atomic F on the Ni/Si-terminated NiSi(111) surface, axes b < a < c, 1.3 F atoms/nm², most stable site by rev-vdW-DF2 (remark: this method missed its lab check on pure metals) → adsorption energy (F taken from gaseous HF minus ½ H2, negative if exothermic) -1.80 eV